First-principles data

| Formula | Space group | Case | Method | Remark | E_vac − E_F [eV] |
|---|---|---|---|---|---|
| monoclinic Co2Pt | C2/m | (100) surface plane, thickness t = 11.6 Å | HSEsol | - | 4.61 |
| orthorhombic Zr2CoSi | Pmc2_1 | (010) surface plane, thickness t = 15.9 Å | DFT-HSE06 | - | 3.71 |
| MgYTl | P-62m | (10-10) surface, 19.4 Å film | DFT-PBEsol | - | 3.45 |
| tetragonal ordered Ta0.2Nb0.8Mn | P4/mmm | (101) surface plane, thickness t = 11.9 Å | N12 | - | 3.47 |
| cubic HfNbMn2 | Fm-3m | (110) surface plane, thickness t = 4.3 Å | DFT-PBEsol | - | 4.08 |
| hexagonal CaBi | P6_3/mmc | (10-10) surface plane, thickness t = 12.6 Å | DFT-r2SCAN | doubtful | 2.88 |
| tetragonal Ni2AuCu | I-4m2 | (100) surface plane, thickness t = 7.3 Å | DFT (LDA) | - | 4.93 |
| orthorhombic Nb5Au | Cmmm | (100) surface plane, thickness t = 6.9 Å | DFT-PBEsol | - | 4.58 |
| RuNiSi | Pnma | (100) surface, 8.2 Å film | DFT-r2SCAN | - | 4.31 |
| cubic Ta3Ga2N | P4_132 | (001) surface plane, thickness t = 3.5 Å | DFT-HSE06 | - | 3.93 |
| cubic Ta2MnFe | Fm-3m | (110) surface plane, thickness t = 4.3 Å | DFT-r2SCAN | - | 4.58 |
| CaAuAgIn | F-43m | (110) surface, 9.8 Å film | r²SCAN+rVV10 | - | 3.31 |
| Au4Si | - | thin film exposing the (110) face, about 8 Å thick, with cadmium in place of the outermost gold | DFT-r2SCAN | - | 3.77 |
| tetragonal ordered Hf0.8Ti0.2N | I4/m | (001) surface plane, thickness t = 8.9 Å | r²SCAN+SOC | - | 2.03 |
| GeSSe | - | As_{Se} center in a sheet, with 5.56% arsenic | optB88-vdW | doubtful | 4.11 |
| tetragonal HoAgTe2 | P-42_1m | (100) surface plane, thickness t = 3.5 Å | DFT-PBEsol | - | 5.04 |